DFT results

Q: What does r²SCAN give for KCuH2 (C2/m, monoclinic) (+2% [001] uniaxial strain)?
A: The energy relative to the unstrained structure is 0.744 meV atom⁻¹ and the σ (uniaxial, tension positive) is 0.764 GPa.

Q: What does r²SCAN give for Hg7S3Te4 (Imm2, orthorhombic)?
A: The mean atomic volume is 31 Å3/atom.

Q: What does HSE06 give for CdIn4P4Se (R3m) (on the lattice of CdGa4P4Se)?
A: The theoretical bandgap energy is 2.0 eV.

Task: estimate the r²SCAN result for LiNbO3-type ZnGeO3 (R3c) (+1.8% shear strain between [1-100] and [11-20]).
Answer: mean nearest-neighbour distance 1.889 Å, min. Ge–1NN distance 1.863 Å and distance from germanium to the furthest atom in its first coordination sphere 1.965 Å

Q: What does r²SCAN+SOC give for Mg4STe3 (Cm, monoclinic)?
A: The m_e* is 0.24 m₀.

Task: estimate the PET-OMat-S (machine-learned potential) result for Sn3ZnSe4 (Amm2).
Answer: lowest optical phonon frequency at Γ (imaginary shown as negative) 20.74 cm⁻¹

Task: estimate the GGA-PBEsol result for Zr2CrAu (Fm-3m, cubic) (same cell size and shape as Zr2MoAu) (remark: without LO-TO splitting).
Answer: highest optical phonon frequency at Γ 181 cm⁻¹

Task: estimate the r²SCAN result for BaCa4Cd (P4/mmm, tetragonal) ((001) in-plane biaxial strain of +3%).
Answer: strain perpendicular to the (001) plane -3.579 %

Q: What does BEEF-vdW give for La2AgAu (Amm2, orthorhombic)?
A: The heat of formation is -0.5 eV/atom.

Task: estimate the PBEsol+SOC result for VCl2 (C2/m, monoclinic).
Answer: maximum local spin moment 2.499 μB and maximum absolute m_orb over all atomic sites 0.030 μB

Q: What does MS-PBEl give for Ta4C3Si (Pmm2, orthorhombic)?
A: The mean atomic volume is 13 Å3/atom.

Q: What does LDA give for Hg2CdSeTe2 (Cm) (remark: doubtful: it includes the strain energy of another functional's geometry)?
A: The heat of formation is -0.2 eV/atom.